Calculated properties

Cs2RbCoC6N6(001) slab (No. 14), terminated by a half-occupied layer of Cs2N2, with C beneath, from the bulk band edges by HSE06 -> electron affinity 0.74 eV
tantalum oxynitride(010) slab (No. 12), TaON-terminated, with TaON beneath, from the bulk band edges by r2SCAN -> electron affinity 4.03 eV
CuAu-ordered Ga2AsP(001) slab (No. 115), terminated by a half-occupied layer of Ga, with P beneath, from the bulk band edges by HSE06 -> electron affinity 3.26 eV
PbCs4O4(101) slab (No. 14), terminated by 2 O, with O beneath, from the bulk band edges by HSE06 -> electron affinity 1.05 eV
hexagonal lanthanum phosphate(21-30) slab, terminated by O (out of LaPO6), with O, LaP (out of La2P2O2), O, 3 O (out of LaPO6), O, O, La2P2O (out of La2P2O2) and O beneath, from the bulk band edges by HSE06 -> electron affinity 1.35 eV
NbGaCa2O6(110) slab (No. 12), terminated by a half-occupied layer of Ga, with O beneath, from the bulk band edges by HSE06 -> electron affinity 1.51 eV
barium zincate(130) slab (No. 63), Zn-terminated, with Ba beneath, from the bulk band edges by r2SCAN -> electron affinity 0.90 eV
Bi2Mg2Ca(0001) slab (No. 164), terminated by a half-occupied layer of Ca, with Bi beneath, from the bulk band edges by r2SCAN+rVV10 -> electron affinity 1.38 eV
SrFe3O(PO4)3 (P21/m), (10-1) surface, ending in SrO over P, from the bulk band edges by r2SCAN+U -> electron affinity 3.91 eV
quadruple perovskite Mn4Cu3CaO12(110) slab (No. 204), terminated by 2 O, with O beneath, from the bulk band edges by HSE06 -> electron affinity 5.94 eV
magnesium ferrite(001) slab (No. 63), MgO-terminated, with O beneath, from the bulk band edges by r2SCAN+U -> electron affinity 4.64 eV
La2BiCuS5 (Pnma), (001) surface, ending in Cu over S, from the bulk band edges by HSE06 -> electron affinity 3.81 eV
BaCo(SeO3)2 (Pnma), (101) surface, ending in Co over O, 2 O and Se, from the bulk band edges by HSE06 -> electron affinity 2.29 eV
Mg3Se2S(010) slab (No. 9), Mg2SeS-terminated, with Mg2SeS beneath, from the bulk band edges by HSE06 -> electron affinity 3.07 eV
wurtz-stannite GaCd2AgSe4(010) slab, Se-terminated, with Ag beneath, from the bulk band edges by r2SCAN+rVV10 -> electron affinity 5.05 eV
Sn2ZnMgAs4(001) slab (No. 82), terminated by a half-occupied layer of As, with MgSn beneath, from the bulk band edges by r2SCAN+rVV10 -> electron affinity 4.59 eV
Cu2MgSnTe4 (I-4), (001) surface, ending in half a plane of CuSn over 2 Te, from the bulk band edges by HSE06 -> electron affinity 4.69 eV
ilmenite-type ZnTiO3 (R-3), (10-14) surface, ending in O over 2 O, from the bulk band edges by r2SCAN -> electron affinity 4.07 eV
In2Se5(110) slab (No. 87), terminated by a half-occupied layer of Se, with Se and In2Se2 beneath, from the bulk band edges by r2SCAN+rVV10 -> electron affinity 4.40 eV
GaY3S6(110) slab (No. 36), S-terminated, with Y, S and S beneath, from the bulk band edges by HSE06 -> electron affinity 3.35 eV
IrSbP(100) slab (No. 14), Sb-terminated, with Ir beneath, from the bulk band edges by HSE06 -> electron affinity 3.68 eV
Rh2FeS4(100) slab (No. 227), Fe-terminated, with 2 S beneath, from the bulk band edges by r2SCAN -> electron affinity 5.12 eV
distrontium cerate(100) slab (No. 55), O-terminated, with O and Sr beneath, from the bulk band edges by r2SCAN -> electron affinity 2.87 eV
pyrite-type ruthenium disulfide(111) slab, terminated by 3 S, with S beneath, from the bulk band edges by r2SCAN -> electron affinity 5.75 eV